Calculated properties

Formula  Symmetry  Method  Remark  Result
FeCoTlAs2  P4/nmm  r2SCAN  -  maximum on-site magnetic moment 2.81 μB; net magnetization 0.00 T; Fermi-level spin polarization magnitude 0.0 %; energy by which FM order is favored over the best competing order -119.5 meV per magnetic atom
NiCoSe2  P-4m2  r2SCAN  -  maximum on-site magnetic moment 1.95 μB; net magnetization 0.00 T; Fermi-level spin polarization magnitude 0.0 %; energy by which FM order is favored over the best competing order -58.8 meV per magnetic atom
TiVGeC  P63mc  r2SCAN  -  maximum on-site magnetic moment 0.39 μB; net magnetization 0.11 T; Fermi-level spin polarization magnitude 1 %; energy by which FM order is favored over the best competing order 2 meV per magnetic atom
Rb3Mn2Ge2O8  P1  PBE  -  maximum on-site magnetic moment 3.56 μB; net magnetization 0.00 T; energy by which FM order is favored over the best competing order -2 meV per magnetic atom
NaMn4O8  P42/m  r2SCAN+U  the magnetic order is undecided  maximum on-site magnetic moment 3.26 μB; net magnetization 0.00 T; energy by which FM order is favored over the best competing order -20 meV per magnetic atom
Cs2FeVF6  C2  r2SCAN+U  -  maximum on-site magnetic moment 3.41 μB; net magnetization 0.00 T; energy by which FM order is favored over the best competing order -52 meV per magnetic atom
CuCr2O4(SO4)2  P2_1/c  r2SCAN  the magnetic order is undecided  maximum on-site magnetic moment 2.08 μB; net magnetization 0.06 T; energy by which FM order is favored over the best competing order -52 meV per magnetic atom
MgMn2Co6Ge4  P6/mmm  r2SCAN  -  maximum on-site magnetic moment 3.90 μB; net magnetization 0.00 T; energy by which FM order is favored over the best competing order -47 meV per magnetic atom
CoVO4  I-4  r2SCAN+U  -  maximum on-site magnetic moment 2.85 μB; net magnetization 0.00 T; energy by which FM order is favored over the best competing order -14 meV per magnetic atom
Gd2Au2Cd  P4/mbm  r2SCAN  -  maximum on-site magnetic moment 7.14 μB; net magnetization 1.47 T; Fermi-level spin polarization magnitude 4 %; energy by which FM order is favored over the best competing order 5 meV per magnetic atom
PuGa2Al2  I4/mmm  PBE  -  maximum on-site magnetic moment 5.19 μB; net magnetization 0.00 T; Fermi-level spin polarization magnitude 0.0 %; energy by which FM order is favored over the best competing order -23 meV per magnetic atom
Rb4RuO4  C2/m  r2SCAN  the magnetic order is undecided  maximum on-site magnetic moment 1.00 μB; net magnetization 0.00 T; energy by which FM order is favored over the best competing order -1 meV per magnetic atom